When Te₂SO₇ (space group Pmn2₁) is calculated with r2SCAN+rVV10, the hole mass (along a) is 1.3 m_e, the hole mass (along c) is 3.1 m_e and the hole mass (along b) is 7.4 m_e.

We ran r2SCAN+U on VP₂O₇ (space group Fdd2) and found that its hole mass (along b) is 47 m_e.

We ran r2SCAN+rVV10 on Bi(NO3)3 (space group P21/c) and found that its hole mass (along b) is 4.9 m_e, its hole mass (at 3° from the normal to the ab plane) is 8.6 m_e and its hole mass (at 3° from a) is 31 m_e.

We ran HSE06 hybrid DFT on SrRuO₃ (space group Pnma) and found that its hole mass is 3.3 m_e, its hole mass in the lightest direction is 2.1 m_e, its hole mass in the heaviest direction is 15 m_e, its hole density of states mass is 5.5 m_e and its effective density of valence states at 300 K is 3.3e+20 per cm³.

When KNaZn₂P₂ (space group P3̄m1) is calculated with r2SCAN meta-GGA, the hole mass (in the ab plane) is 0.31 m_e and the hole mass (along c) is 7.5 m_e.

We ran r2SCAN+rVV10 on CaC₂O₄N₄H₆ (space group P2₁/c) and found that its hole mass (along b) is 3.5 m_e, its hole mass (at 3° from c) is 3.8 m_e and its hole mass (at 3° from the normal to the bc plane) is 17 m_e.

We ran r2SCAN+rVV10 on CsTl₂Zn₂Cl₇ (space group R32) and found that its hole mass (in the ab plane) is 4.8 m_e and its hole mass (along c) is 2.4 m_e.

When PuTiO₅ (space group C2/m) is calculated with r2SCAN meta-GGA, the hole mass (along b) is 2.0 m_e and the hole mass (normal to the ab plane) is 31 m_e.